Simulation summary

Crystal & Case & Functional & Remark & Bader charge of the W atom (defect charge +4) [e] & Bader charge of the W atom (defect charge +3) [e] & Bader charge of the W atom (defect charge +2) [e] & Bader charge of the W atom (defect charge 0) [e] \\
\hline
1T-hafnium disulfide & W$_{i}$ & r2SCAN+rVV10 & this charge state isn't settled & 1.75 & 1.56 & 1.35 & 1.11 \\